When β′-RuTa is calculated with TPSS, the density of states N(E) averaged over approximately E_F ± 0.2 eV is 1.001 states/eV per atom and the Fermi-surface average of v_F is 4.854 10⁵ m/s.
We ran GGA-PBEsol on monoclinic Ni₄PtMn in C2/m and found that its density of states N(E) averaged over approximately E_F ± 0.2 eV is 1.297 states/eV per atom, its DOS spin polarization near E_F is -3.24 % and its largest single-site spin moment (m_max) is 3.150 μ_B.
We ran LDA (VWN) on tetragonal BiZrSc in I4/mmm (-1.5% isotropic strain within the (110) plane) and found that its density of states N(E) averaged over approximately E_F ± 0.2 eV is 1.091 states/eV per atom.
We ran HSE on tetragonal BiZrEr in P4/nmm (remark: doubtful) and found that its density of states N(E) averaged over approximately E_F ± 0.2 eV is 1.285 states/eV per atom.
We ran r2SCAN-L on tetragonal CuAg₄Ba₂Ge₃ in P-4m2 (remark: doubtful) and found that its density of states N(E) averaged over approximately E_F ± 0.2 eV is 0.431 states/eV per atom.
When CdSe in Fm-3m is calculated with rev-vdW-DF2, the density of states N(E) averaged over approximately E_F ± 0.2 eV is 0.346 states/eV per atom, the Fermi-surface average of v_F is 3.903 10⁵ m/s, the arithmetic mean of the Voigt and Reuss shear moduli is 29.43 GPa, the VRH Young's modulus is 76.82 GPa, the total energy with respect to the NiAs structure type is -33.44 meV/atom and the isotropic Poisson ratio (VRH) is 0.305. As measured, CdSe (P63mc) has a shear modulus of 15.3 GPa, a Young's modulus of 50 GPa and a Poisson's ratio of 0.37.
When orthorhombic Al₆Ag₂NiPt in Amm2 is calculated with HISS, the density of states N(E) averaged over approximately E_F ± 0.2 eV is 0.174 states/eV per atom.
We ran SOGGA on Ca2MgHgP4 in I-4m2 and found that its density of states N(E) averaged over approximately E_F ± 0.2 eV is 0.213 states/eV per atom.
We ran GGA-PBEsol on monoclinic Al₄CuRu in C2/m and found that its density of states N(E) averaged over approximately E_F ± 0.2 eV is 0.222 states/eV per atom.
We ran N12-SX on tetragonal LiIr₄Ca₂Si₃ in P-4m2 and found that its density of states N(E) averaged over approximately E_F ± 0.2 eV is 0.234 states/eV per atom.
When hexagonal VNb₂Ta₂N₅ in P-6m2 (+1.5% isotropic strain within the (0001) plane) is calculated with r²SCAN, the density of states N(E) averaged over approximately E_F ± 0.2 eV is 0.071 states/eV per atom, the E_strained − E_unstrained is 11.09 meV/atom and the mean biaxial stress (tension positive) is 11.16 GPa.
We ran r²SCAN on HfTi2Cr2N5 in R3m and found that its density of states N(E) averaged over approximately E_F ± 0.2 eV is 0.260 states/eV per atom, its DOS spin polarization near E_F is -13.17 % and its largest single-site spin moment (m_max) is 2.518 μ_B.